First-principles data

Task: estimate the PBEsol on HSE06 geometries result for the Co(Y) defect in C-type O3Y2 (charge -2, spin 1, on the Y site with 6 O at a mean 2.28 Å, about C1 symmetry, nucleus: Y with 6 O at 2.23 to 2.34 Å, 3.28 Å from the atom with the most spin) (remark: hardly checked against measurements for such a metal; the isotropic part lacks core polarization).
Answer: ⁸⁹Y isotropic hyperfine coupling constant 3.94 MHz and axial component b of the ⁸⁹Y hyperfine tensor (where A∥ = a + 2b) 0.15 MHz